Computed values

Task: estimate the r²SCAN result for rutile SnO2 (uniaxial [001] strain of +3.6%, laterally clamped).
Answer: mean NN distance 2.070 angstrom, shortest bond length from O to its first coordination sphere 2.070 angstrom and maximum first-shell bond length around oxygen 2.110 angstrom

Q: What does r²SCAN give for SrCa2Au3 [P4/mmm] (on the lattice of SrCa2Zn3)?
A: The mean NN distance is 3.191 angstrom and the d_avg (Au site to first-shell neighbours) is 3.414 angstrom.

Task: estimate the HSE06+D3 result for CdI2-type HfSe2 (uniaxial [1-100] strain of +1.6%, laterally clamped).
Answer: mean NN distance 2.663 angstrom, shortest bond length from Se to its first coordination sphere 2.663 angstrom and maximum first-shell bond length around selenium 2.675 angstrom

Task: estimate the r²SCAN+D3(BJ) result for ZrSn2S2Se4 [P3m1] (+2.4% uniaxial strain along [0001], other dimensions held).
Answer: mean NN distance 2.649 angstrom, shortest bond length from S to its first coordination sphere 2.572 angstrom and maximum first-shell bond length around sulfur 2.607 angstrom

Q: What does r²SCAN give for cubic Na3Sb [Fm-3m, cubic] (+2.25% equibiaxial strain in (001), other strain components zero)?
A: The mean NN distance is 3.271 angstrom, the shortest bond length from Sb to its first coordination sphere is 3.271 angstrom and the maximum first-shell bond length around antimony is 3.271 angstrom.

Q: What does r²SCAN give for BaScLiSSe2 [Cmcm, orthorhombic] (+2% equibiaxial strain in (100), other strain components zero)?
A: The mean NN distance is 2.605 angstrom, the shortest bond length from S to its first coordination sphere is 2.376 angstrom and the maximum first-shell bond length around sulfur is 2.688 angstrom.

Task: estimate the HSE result for BeHgZnSe3 [Imm2, orthorhombic] (using the BeHgZnS3 cell parameters).
Answer: mean NN distance 2.282 angstrom and d_avg (Se site to first-shell neighbours) 2.310 angstrom

Q: What does r²SCAN give for ordered Sn0.5Ge0.5Se0.5Te0.5 [R3m, rhombohedral] (+3% equibiaxial strain in (0001), other strain components zero)?
A: The mean NN distance is 2.864 angstrom, the shortest bond length from Sn to its first coordination sphere is 2.855 angstrom and the maximum first-shell bond length around tin is 2.855 angstrom.

Task: estimate the r²SCAN result for Pt3Cu [I4/mmm, tetragonal] (using the Co3Cu cell parameters).
Answer: mean NN distance 2.498 angstrom and ⟨d⟩ from the Pt site to its 12 NNs 2.499 angstrom

Task: estimate the r²SCAN result for CdIn2GeO6 [R-3, rhombohedral] (using the CdIn2SiO6 cell parameters).
Answer: mean NN distance 1.950 angstrom and ⟨d⟩ from the Ge site to its 6 NNs 1.875 angstrom

Task: estimate the HSE result for BeMn3Se4 [R3m] (on the lattice of BeZn3Se4).
Answer: mean NN distance 2.364 angstrom and ⟨d⟩ from the Mn site to its 4 NNs 2.460 angstrom

Task: estimate the GGA-PBEsol result for CoAl7 [Fm-3m, cubic] (using the CoPd7 cell parameters).
Answer: mean NN distance 2.717 angstrom and ⟨d⟩ from the Al site to its 12 NNs 2.717 angstrom

Task: estimate the r²SCAN+D3(BJ) result for CdI2-type HfS2 (+3% shear deformation between [1-100] and [11-20]).
Answer: mean NN distance 2.527 angstrom, shortest bond length from S to its first coordination sphere 2.527 angstrom and maximum first-shell bond length around sulfur 2.554 angstrom

Q: What does r²SCAN give for ScPd2ZnGa2 [P-3m1, trigonal] (using the ScPd2AgGa2 cell parameters)?
A: The mean NN distance is 2.658 angstrom and the ⟨d⟩ from the Zn site to its 14 NNs is 2.883 angstrom.

Q: What does r²SCAN give for TiSeTe [F-43m, cubic] (using the HfSeTe cell parameters)?
A: The mean NN distance is 2.677 angstrom and the ⟨d⟩ from the Ti site to its 6 NNs is 2.721 angstrom.

Task: estimate the HSE result for CaCd2Zn2Te5 [R3m, rhombohedral] (uniaxial [0001] strain of +1.5%, laterally clamped).
Answer: mean NN distance 2.771 angstrom, shortest bond length from Ca to its first coordination sphere 2.986 angstrom and maximum first-shell bond length around calcium 3.154 angstrom